Calculations on Cl replacing O adjacent to interstitial O in baddeleyite (ZrO2) (charge +1, on the O site with 3 Zr at 2.05 to 2.16 Å, atom: O with 1 O at 1.49 Å and 2 Zr at 2.14 to 2.26 Å, part of the defect) with HSE06 ΔSCF on r2SCAN geometries (remark: such values missed their lab check) yield a core-level O 1s binding-energy shift (relative to the mean over O's sites in the perfect crystal) of 2.27 eV.
Calculations on an O vacancy adjacent to the H interstitial in monoclinic InGaZnO4 [P2/m, #10] (Ga and Zn ordered in rows, charge +1, on the O site with 2 Ga at 1.88 to 2.15 Å and 2 Zn at 1.97 Å, atom: O with 2 Ga at 1.87 to 1.96 Å and 2 Zn at 2.05 to 2.20 Å, 2.6 Å from the defect) with HSE06 ΔSCF on r2SCAN geometries (remark: such values missed their lab check) yield a core-level O 1s binding-energy shift (relative to the same site in the perfect crystal) of 0.77 eV and a core-level O 1s binding-energy shift (relative to the mean over O's sites in the perfect crystal) of 1.04 eV.
With HSE06 ΔSCF, we obtain for an O atom (bonded to 2 Si at 1.59 to 1.66 Å with an angle of 134°; 3.4 Å from the defect's centre; 1.5 Å into the amorphous SiO2 from the interface) at a Ge dangling bond (backed by two Si and one Ge) (charge -1; 0.3 Å into the Si0.5Ge0.5 from the interface) in a stack of relaxed-Si0.5Ge0.5(001)/SiO2 heterostructure (remark: atoms' shifts narrowly missed their lab check; one small model of the interface; the alloy is an ordered stand-in) a core-level O 1s binding-energy shift (relative to the mean line inside the amorphous SiO2 without the defect) of -1.57 eV.
With r2SCAN ΔSCF, we obtain for an O atom (neighbours Ga at 1.84 Å (which has 4 O), Ga at 1.89 Å (4 O), In at 2.23 Å (5 O); 2.31 Å from the defect) at interstitial H (charge -1; as H on metal; nearest metals Ga at 1.6 Å, In at 1.8 Å, Ga at 3.3 Å, In at 3.3 Å and In at 3.5 Å) in amorphous In-Ga oxide (In:Ga = 1:1) (remark: not checked against measurements; a learned potential made the glass; usually not the lowest form at this charge; includes a lasting rearrangement of the glass; without the cell's charged background, about 0.2 eV higher per unit of positive charge) a core-level O 1s binding-energy shift (relative to its element's mean in the defect-free film) of -0.21 eV.
With HSE06 ΔSCF on r2SCAN+rVV10 geometries, we obtain for an O atom (in a molecule with no bond to the surface; bonded to H and C; donating an H bond to O) of intact adsorbed acetic acid on α-cristobalite SiO2(101) slab with single (Q3) silanols at a coverage of 4.9 nm⁻² (surface coverage 0.61 nm⁻²) (remark: not checked against measurements) a core-level O 1s binding-energy shift (relative to O bonded to H and C in gaseous AcOH) of -0.45 eV.
With HSE06 ΔSCF, we obtain for an O atom (bonded to 1 H at 0.96 Å, 1 Si at 1.83 Å and 1 Hf at 2.19 Å; bonded to the added H; 0.7 Å into the amorphous SiO2 from the interface) at interstitial H (charge +1; 1.5 Å into the amorphous SiO2 from the interface) in a stack of m-HfO2(001)/a-SiO2 heterostructure (remark: atoms' shifts narrowly missed their lab check; one small model of the interface; includes this model's interface dipole) a core-level O 1s binding-energy shift (relative to the mean line inside the monoclinic HfO2 without the defect) of 2.40 eV.
Calculations on an O atom (bonded to O of the surface; accepting 2 H bonds from O) of adsorbed atomic O on hydroxylated α-Al2O3(0001) termination with 15.3 μ-OH/nm² (surface coverage 0.73 nm⁻²) with PBEsol ΔSCF on r2SCAN+rVV10 geometries (remark: not checked against measurements; less sure, as electrons probably drifted into a level that the hole pulls down) yield a core-level O 1s binding-energy shift (relative to O bonded to 2 H in gaseous H2O) of -4.82 eV.
Calculations on a Mg vacancy in rock-salt MgO (charge -2, atom: O with 5 Mg at 1.98 to 2.05 Å, 2.2 Å from the defect) with r2SCAN ΔSCF (remark: such values missed their lab check) yield a core-level O 1s binding-energy shift (relative to the perfect crystal) of -1.48 eV, an initial-state part of the O 1s shift (relative to the perfect crystal) of -1.57 eV and a final-state (screening) part of the O 1s shift (relative to the perfect crystal) of 0.09 eV.